Computed values

When KTl3Mo2O8 (#164) is calculated with DFT-r2SCAN, the average volume of potassium atoms by Bader partitioning is 18.8 Å3, the average volume of thallium atoms by Bader partitioning is 30.2 Å3, the average volume of molybdenum atoms by Bader partitioning is 11.0 Å3 and the average volume of oxygen atoms by Bader partitioning is 17.3 Å3.
When Rb2Pd4U6Se17 (P4/mnc) is calculated with r2SCAN+rVV10, the average volume of rubidium atoms by Bader partitioning is 27.1 Å3, the average volume of palladium atoms by Bader partitioning is 20.0 Å3, the average volume of uranium atoms by Bader partitioning is 19.8 Å3 and the average volume of selenium atoms by Bader partitioning is 29.5 Å3.